{"formula": "Ta22TlGa5SnC16", "sg": "P3m1", "xc": "DFT (r2SCAN)", "formation energy from the elements [eV/atom]": -0.6}
{"formula": "AlLi5F8", "sg": "Pmc2_1", "xc": "DFT (r2SCAN)", "formation energy from the elements [eV/atom]": -3.4}
{"formula": "BaIrAl2", "sg": "Cmcm", "xc": "DFT (r2SCAN)", "formation energy from the elements [eV/atom]": -0.7}
{"formula": "In2Ni9Pr", "sg": "P4/mbm", "xc": "DFT (r2SCAN)", "formation energy from the elements [eV/atom]": -0.2}